Calculated properties

We ran optPBE-vdW on trigonal ordered Ga0.5Al0.5As0.25Sb0.75 (P3m1) and found that its formation energy is -0.20 eV per atom.
We ran WC on K4CdP2 (R-3m) and found that its formation energy is -0.40 eV per atom.
When L12 NiPt3 (Pm-3m) is calculated with DFT-LDA (remark: doubtful), the net magnetic moment is 0.26 μB per atom.
When rhombohedral B2BaGeO6 (R-3) (+1.5% strain along the [0001] axis, no transverse cell relaxation) is calculated with DFT (PBEsol) (remark: without LO-TO splitting), the highest zone-center phonon frequency is 1214 cm⁻¹.
When trigonal AlAs3GaIn (P3m1) (uniaxial [0001] strain of +3%) is calculated with DFT (PBEsol), the volume is 25.0 Å³ per atom.
When HfIr2Si2 (I4/mmm) is calculated with HSE06 hybrid DFT, the formation energy is -1.02 eV per atom.
When triclinic ordered NI0.5Br0.5Cl (P-1) is calculated with PBEsol+D3(BJ) (remark: doubtful: it includes the strain energy of another functional's geometry), the formation energy is -0.28 eV per atom.
We ran r2SCAN meta-GGA on monoclinic I2Mg2S3Sb2Se (Cm) and found that its formation energy is -0.90 eV per atom.
When cubic Ba2HfMnO6 (Fm-3m) is calculated with HISS (remark: not the ground state), the calculated band gap is 3.89 eV.
When hexagonal Ir2Mg3RhSn3 (P-62m) (same cell size and shape as Mg3Ir2RhGa3) is calculated with SG4, the density of states within about 0.2 eV of the Fermi level is 0.368 states/eV per atom.
We ran DFT-LDA on tetragonal CdI4Li2 (P-42m) (+2.4% (001) biaxial strain, out-of-plane dimension fixed) (remark: without LO-TO splitting) and found that its highest zone-center phonon frequency is 314 cm⁻¹.
We ran HSE06 hybrid DFT on tetragonal ordered InP0.25As0.5Sb0.25 (P-42m) (remark: doubtful: it includes the strain energy of another functional's geometry) and found that its formation energy is -0.29 eV per atom.